DFT results

With DFT (PBEsol), we obtain for a film, in (110) orientation, of Co2NbMg (≈11 Å thick, Mg → In substitution at the outermost Mg sites) a density of states within about 0.2 eV of the Fermi level of 0.859 states/eV per atom, a spin polarisation near the Fermi level of 3.49 % and a largest spin moment on one atom of 0.107 μB.
Calculations on hafnium replacing scandium in Zn4ScCa in F-43m (1 of 4 replaced) with DFT-LDA yield a density of states within about 0.4 eV of the Fermi level of 0.617 states/eV per atom.
Calculations on a neutral interstitial boron atom in AgPt8 in I4/mmm (periodic cell with 27 atoms) with HSE06 hybrid DFT yield a density of states within about 0.4 eV of the Fermi level of 0.792 states/eV per atom.
Calculations on phosphorus replacing selenium (site 7 of 8) in TiZr2HfSe8 in P3m1 (1 of 32 replaced) with r²SCAN+D3(BJ) yield a lattice constant a of 3.719 Å, a lattice constant c of 24.25 Å, a mean distance from the doped site to its 3 nearest neighbours of 2.537 Å and a change in volume per atom of -1.398 %.
Calculations on Al4Ag6Ni5Cu in Fmm2 with r2SCAN meta-GGA yield a density of states within about 0.4 eV of the Fermi level of 0.475 states/eV per atom and an energy of mixing from Cu3Ag3Al2 and Ni3Ag3Al2 in the Pmm2 structure of -5.448 meV/atom.
With r2SCAN meta-GGA, we obtain for the (101) surface of Sn2Ni4Sr in I4/mcm (d_slab = 8.2 Å) a work function of 3.66 eV.
With DFT (PBEsol), we obtain for Y2Zn2Pb in P4/mbm a density of states within about 0.4 eV of the Fermi level of 0.601 states/eV per atom.
With DFT (PBEsol), we obtain for germanium replacing cobalt in GaCoCuO4 in Imma (1 of 4 replaced) (remark: not the ground state) a density of states within about 0.4 eV of the Fermi level of 0.487 states/eV per atom, a spin polarisation near the Fermi level of -25.94 %, a net spin moment of the cell of 10.96 μB and a largest spin moment on one atom of 2.623 μB.